Compound; Symmetry; System; Theory; Remark; Phonon thermal conductivity kph at room temperature for a Casimir length of 20 nm [W/(m K)]; Phonon thermal conductivity kph at room temperature for a Casimir length of 100 nm [W/(m K)]; Phonon thermal conductivity kph at room temperature for a Casimir length of 1000 nm [W/(m K)]
3C-SiC; F-43m; Pb dopant on a C site (PbC), neutral defects at 1e20 cm⁻³; PBEsol (partly with r²SCAN force constants) + T-matrix and Boltzmann transport; the same calculation in r2SCAN missed its lab check; 27.9; 58.9; 90.4